Simulation summary

## aminated monoclinic HfO2(001), with 3.8 bridging NH2 and 3.8 bridging OH per nm², full inhibitor layer of butanethiol (bound by BuSH + NH2* → C4H9S* + NH3), 1.06 nm² cell, 3.8 molecules per nm²
r2SCAN+rVV10 results
remark: the slab has a lower form
largest opening diameter after removal of the most weakly bound molecule: 3.0 Å
van der Waals footprint of the molecules as a fraction of the surface area: 0.94
maximum pinhole diameter: 0.5 Å
mean thickness of the molecular layer, from the surface to each molecule's top atom: 5.0 Å